{"formula": "Cu self-diffusion along the Σ13 (431)[-111] symmetric tilt grain boundary in fcc Cu", "xc": "PBEsol", "remark": "the same calculation in r2SCAN missed its lab check", "migration barrier of the Cu vacancy (along [-111]) [eV]": 1.00, "migration barrier of the Cu vacancy (along [2-57]) [eV]": 1.00, "migration barrier of the Cu self-interstitial (along [-111]) [eV]": 1.06, "migration barrier of the Cu self-interstitial (along [2-57]) [eV]": 1.06}
{"formula": "Cl-atom loss on electron ionization of gaseous SiFCl (products: SiF⁺ + Cl + 2 e⁻)", "xc": "CCSD(T)//ωB97X-D3(BJ)", "remark": "not checked against measurements", "thermochemical threshold energy at 0 K [eV]": 11.97}